Simulation summary

Task: estimate the LAK on r²SCAN geometries result for a Zn atom (bonded to 4 O; 3.40 Å from the defect) at interstitial H (charge -1; as a hydroxyl; nearest metals In at 2.6 Å, In at 2.6 Å, Ga at 2.6 Å, In at 3.0 Å and In at 3.1 Å) in amorphous indium gallium zinc oxide with an atomic ratio of In:Ga:Zn = 2:1:1 (remark: such values missed their lab check; a learned potential made the glass; it may ionize in a larger cell; metals trap two of the electrons, and in HSE06 such forms are almost never as stable as charge +1; includes a lasting rearrangement of the glass).
Answer: C_Q(⁶⁷Zn) 18.6 MHz

Q: What does r²SCAN+rVV10 give for an N atom (bonded to 2 N, and to Ir of the surface) of intact adsorbed benzotriazole on bare Ir(111) (coverage 0.98 per nm²)?
A: The length of the shortest nitrogen–nitrogen bond is 1.37 Å, the max. N-N bond distance is 1.40 Å, the N–Ir bond length to the surface is 2.17 Å and the z − z(top heavy atom of the adsorbate-free surface) is 2.1 Å.

Q: What does r²SCAN give for Rh₃Se₈ (rhodium selenide) (#148) (r2SCAN-relaxed structure)?
A: The average Fermi velocity is 4.15 ×10⁵ m/s.

Q: What does r²SCAN give for tantalum nitride (#187) (WC-type, (101̄0)[0001] shear, other stress components relaxed)?
A: The stiffness of the softest long-wavelength acoustic mode at a shear strain of 14% is 53.4 GPa.

Q: What does r²SCAN+rVV10 give for HfCl₄ adsorbate on the clean (111) surface of nickel (adsorbed as the whole molecule, 1.20 per square nanometre)?
A: The deformation energy of the substrate is 0.41 eV, the deformation energy of the adsorbate is 2.88 eV, the interaction energy between the distorted adsorbate and distorted surface is -5.63 eV, the nonlocal correlation contribution to the adsorption energy (dispersion) is -0.80 eV, the ΔZPE_ads is 0.00 eV and the largest harmonic wavenumber of the adsorbed species is 309 cm-1.

Q: What does B2GP-PLYP-D3(BJ)//ωB97X-D3(BJ) give for the gas-phase dissociative ionization e⁻ + Cu(acac)(OH2) → Cu(acac) + H2O⁺ + 2 e⁻ (acac: acetylacetonato) (remark: not checked against measurements)?
A: The thermochemical threshold at 0 K is 13.17 eV.

Q: What does r²SCAN+rVV10//rev-vdW-DF2 give for an adlayer of atomic O on Si-terminated HfSi(210) (axes b < c < a) (1.07 nm² cell) (remark: not checked against measurements)?
A: The adlayer formation energy per adsorbate at 13.1/nm², with gas-phase O₂ as the reference state is -4.15 eV and the adlayer formation energy per adsorbate at 15.0/nm², with gas-phase O₂ as the reference state is -4.12 eV.

Task: estimate the r²SCAN result for an O atom (bonded to 2 In and 2 Zn; 3.28 Å from the defect) at an O vacancy holding one H (charge -1; as H on metal; the missing O was bonded to 3 In and 1 Ga; nearest metals Zn at 1.4 Å, In at 1.8 Å, In at 2.3 Å, Ga at 3.0 Å and Ga at 3.5 Å) in InGaZnO₄ (amorphous, low density, 5.53 g/cm³) (remark: not checked against measurements; a learned potential made the glass; metals trap two of the electrons, and in HSE06 such forms are almost never as stable as charge +1; includes a lasting rearrangement of the glass; without the cell's charged background, about 0.2 eV higher per unit of positive charge; with the core hole its sign may differ).
Answer: O 1s binding energy shift without final-state effects, relative to the O average in the defect-free film -0.54 eV and initial-state O 1s core-level binding energy shift relative to the same atom in the defect-free structure -0.19 eV